First-principles data

- dissociation of adsorbed CH$_3$OH into adsorbed CH$_2$OH and H on Ru(10$\bar{1}$1): RPBE//rev-vdW-DF2 activation barrier from the adsorbed reactant 0.74 eV, energy of the transition state relative to the gas-phase reactant 0.51 eV
- Σ33 (441)[1$\bar{1}$0] CSL symmetric tilt grain boundary in Ag (fcc): r²SCAN (remark: a lower structure may exist; may depend on the cell's size) radius of the largest interstitial hole, to the nearest nucleus 2.33 Å
- the Σ5 (210)[001] symmetric tilt grain boundary in rock-salt TiN: LAK + Landauer transport (remark: the same calculation in r2SCAN missed its lab check on pure metals' clean boundaries) specific resistance 1.87 fΩ m², mean electron reflection probability 69.6 %, Landauer conductance per area 0.3730 ×10¹⁵ S/m²
- amorphous SiO$_2$ after drying, with 1.4 free OH/nm² and exposed, strained Si centers, F atom (in C2F3O2; bonded to C; one of 3 alike) of reacted CF3COOH (split into C2F3O2 (on Si) and H (on O)), adsorbate coverage of 0.69 per nm²: r2SCAN ΔSCF on r2SCAN+rVV10 geometries (remark: its lab check passed, but had no case like this; one small patch, and a learned potential made the glass; the surface is metastable, as it has a lower form; other products may be lower) core-level F 1s binding energy (from the vacuum level of the adsorbate-free surface, calibrated to one measured line) 694.17 eV
- reaction of adsorbed H$_2$ with adsorbed I to give adsorbed HI and adsorbed H on the Si-terminated (10$\bar{1}$2) surface of TaSi$_2$: harmonic transition-state theory on optB88-vdW//rev-vdW-DF2 (remark: the same calculation in rev-vdW-DF2 missed its lab check on barriers) log10 of the backward rate constant in s⁻¹ (300 °C, per site at unit coverages) 9.6
- RuAl(110) (clean surface), surface Ru atom (bonded to 6 Al and 4 Ru, and to Cl of the adsorbate; 0.1 Å above the adsorbate-free surface's top heavy atom; one of 2 alike) beside intact adsorbed SOCl2, adsorbate coverage of 1.00 per nm²: PBEsol ΔSCF on r2SCAN+rVV10 geometries (remark: its lab check passed, but had no case like this; partly dissociated, with a bond stretched by over 18%; at best metastable, as a reacted form is lower) core-level Ru 3d5/2 binding-energy shift (relative to the substrate's own line) 0.11 eV
- one Cr atom on free-standing monolayer 1H-MoTe2 with one Mo vacancy, at the transition state for passing through: r2SCAN+rVV10 distance from the sheet's mid-plane 2.14 Å, Bader charge of Cr 0.80 e, Hirshfeld moment of Cr 3.87 μB, net spin moment 2 μB, shortest Cr-Te distance 2.54 Å, deformation energy of the sheet 1.12 eV
- 2H-molybdenum ditelluride, zinc interstitial defect: G0W0@r2SCAN + r2SCAN+rVV10 relaxation energies (remark: a lower state may be missing; not converged with the cell's size; not checked against measurements) transition level above valence band (+2/+1) 0.35 eV
- interstitial O in amorphous In-Ga oxide (In:Ga = 1:2), at a site where it rests at charge 0 as a peroxide ion, with O bonded to Ga at 1.97 Å, Ga at 1.99 Å, and O bonded to Ga at 2.13 Å, In at 2.23 Å: HSE06 (remark: a learned potential made the glass; not checked against measurements, and a related check on crystals missed; a single hole may be bound too weakly; one site in one model) transition level below conduction band (0/-1) 0.48 eV, transition level below conduction band (-1/-2) 1.51 eV, transition level above valence band (0/-1) 2.48 eV, transition level above valence band (-1/-2) 1.45 eV
- Nb (Im-3m), interstitial F: LAK + defect scattering theory residual resistivity in the dilute limit 5.72 μΩ cm per at.%
- clean GaAs(001) beta2(2x4), reaction Al(CH3)3(g) → Al(CH3)2* + CH3* (dissociative adsorption; Al(CH3)2 goes to the As atom and CH3 to the Ga atom) at a threefold atom at the trench's edge and the dimer atom that it bears (bare Ga and bare As), 2.55 nm² surface cell: rev-vdW-DF2//r2SCAN+rVV10 (remark: not checked against measurements) adsorption energy before reaction (negative if bound) -0.87 eV, reaction energy (from the separated reactants to the product) -0.94 eV
- amorphous Al$_2$O$_3$ film on amorphous InGa$_3$Zn$_2$O$_8$, O atom (bonded to 1 H at 0.99 Å, 1 Ga at 1.96 Å and 1 Zn at 2.21 Å; bonded to the added H; 4.0 Å into the amorphous InGa3Zn2O8 from the interface) at W on Ga's site with added H (charge +3; spin moment 1 μB; 2.7 Å into the amorphous InGa3Zn2O8 from the interface) in a stack: HSE06 ΔSCF (remark: atoms' shifts narrowly missed their lab check; one small model of the interface; the mean of any spin-split line; includes a wider rearrangement of the stack; a lower structure may be missing) core-level O 1s binding-energy shift (relative to the same atom without the defect) 2.23 eV
- hydroxylated monoclinic ZrO2(-111), with 4.5 bridging OH per nm², reaction O-H* + O-Hf(NMe2)3* → (O)2Hf(NMe2)2* + HNMe2 (later ligand exchange; following O-H* + Hf(NMe2)4 → O-Hf(NMe2)3* + HNMe2; the grafted Hf is bonded to two O of the surface), 1.33 nm² cell: r2SCAN+rVV10 (remark: may be largely strain) length of the new Hf-O bond in the product 1.97 Å
- dissociation of adsorbed CH$_3$NHC into adsorbed CH$_3$NC and H on Ir(111): r2SCAN+rVV10//rev-vdW-DF2 (remark: not checked against measurements) reaction energy (each species adsorbed separately) 0.37 eV
- gas-phase abstraction Ni(dmap)2 + OH → Ni(CH3N(CH3)CH2CH(CH2)O)(dmap) + H2O, dmap: 1-dimethylamino-2-propoxide: r2SCAN-D4//ωB97X-D3(BJ) (remark: the same calculation in ωB97M-V missed its lab check on transition metals' reaction enthalpies) reaction enthalpy at 298 K -71.2 kJ/mol
- sinoite (disilicon dinitride oxide), substitutional boron impurity at the oxygen site: DD-RSH-CAM distance from the B atom to its nearest neighbour, O (charge +3) 1.42 Å, displacement of the B atom from the lattice site (charge +3) 2.03 Å, distance from the B atom to its nearest neighbour, O (charge +2) 1.37 Å, displacement of the B atom from the lattice site (charge +2) 1.20 Å, distance from the B atom to its nearest neighbour, O (charge +1) 1.44 Å, displacement of the B atom from the lattice site (charge +1) 1.03 Å
- monoclinic Hf$_{0.5}$Zr$_{0.5}$O$_2$, space group P21/c, with Ge substituted on 6.25% of the cation sublattice, on a (001) polar-phase template at -1% epitaxial strain, in its own energetically favored orientation, one Hf$_{15}$Zr$_{15}$Ge$_2$O$_{64}$ quasirandom configuration: r2SCAN+rVV10 density 7.953 g/cm³, effective polar phonon frequency 350 cm-1
- gas-phase reaction Nb(NtBu)(NEt2)3 + HF → Nb(NtBu)F(NEt2)2 + HNEt2: PBE0-D3(BJ) (remark: not checked against measurements; the reactants first form a complex; the barrier from the reactants' complex may be much higher) activation enthalpy at 298 K (one step, from separated reactants) -40.1 kJ/mol, activation entropy at 298 K and 1 bar (one step, from separated reactants) -157 J/(mol K)
- wurtzite-structure Al$_{0.83}$Sc$_{0.17}$N with 2.08% of its cation sites occupied by In, cell relaxed to zero stress, single Al$_{39}$Sc$_8$InN$_{48}$ SQS, all units switched together via the layered hexagonal phase: HSE06 on r2SCAN+rVV10 geometries computed band gap (at the transition state) 3.6 eV
- amorphous Si$_3$N$_4$ with 4.3×10¹⁴ cm⁻² NH$_2$ and 4.3×10¹⁴ cm⁻² NH, MoO2Cl2 adsorbed on a full inhibitor layer of benzenethiol (bound by PhSH + NH2* → C6H5S* + NH3; 3.4 per nm²), 1.16 nm² supercell: transition-state theory on HSE06-D3(BJ)//r2SCAN+rVV10 (remark: not checked against measurements; one patch of a glass that a learned potential made; the slab has a lower form; with estimated vibrations) Arrhenius activation energy of molecular desorption (400 °C) 0.80 eV, log10 of the rate constant of molecular desorption in s⁻¹ (250 °C) 9.9, log10 of the rate constant of molecular desorption in s⁻¹ (400 °C) 11.6, log10 of the rate constant of molecular desorption in s⁻¹ (550 °C) 12.7
- Al(Me-amd)(CH3)2 adsorbed on Cu(111), Me-amd: N,N'-dimethylacetamidinate: rev-vdW-DF2 shortest bond from adsorbate Al to surface Cu 2.61 Å, shortest bond from adsorbate N to surface Cu 2.02 Å, Al-C bond length within the adsorbate 1.99 Å, Al-N bond length within the adsorbate 2.01 Å, longest C-N bond length within the adsorbate 1.48 Å, C-C bond length within the adsorbate 1.51 Å
- reaction Hf(GeH$_3$)Cl$_3$(g) → HfCl$_3$(g) + GeH$_3$(g): r2SCAN-D4//ωB97X-D3(BJ) (remark: not checked against measurements) bond dissociation energy at 0 K 2.55 eV
- the gas-phase dissociation SiHMe → SiMe + H: ωB97M-V//ωB97X-D3(BJ) (remark: not checked against measurements) bond dissociation energy at 0 K 3.26 eV
- acetylacetone (enol) adsorbed on bare AlN(10-10), coverage 1.08 per nm², intact: rev-vdW-DF2//r2SCAN+rVV10 (remark: not checked against measurements; at best metastable, as a reacted form is lower in r2SCAN+rVV10) adsorption energy (negative if bound) -2.97 eV